Simulation summary

Task: estimate the PBEsol result for monoclinic TaHfCa2N4 [P2/m] (remark: without LO-TO splitting).
Answer: highest optical phonon frequency at Γ 622 cm^-1

Q: What does r2SCAN give for cubic InRh2Mg [Fm-3m] (remark: without LO-TO splitting)?
A: The highest optical phonon frequency at Γ is 283 cm^-1.